When Sr on the Hf sublattice at the 180° domain boundary on (010) in polar orthorhombic Hf0.5Zr0.5O2 (Pca2_1, No. 29) (tetragonal distortion pattern retained, polar layers in registry, alternating (001) cation planes, q = -2, defect at fractional coordinates (0, 0, 0) of the nonpolar parent, 53 Å² of wall per defect) is calculated with PBEsol on r2SCAN+rVV10 geometries (remark: not checked against measurements; the wall slides freely from some places; the wall is held partway through a step, so it depends on the defects' spacing; uncorrected for its images' field, which can attract the wall), the binding energy to the wall (positive if they attract) is 0.223 eV.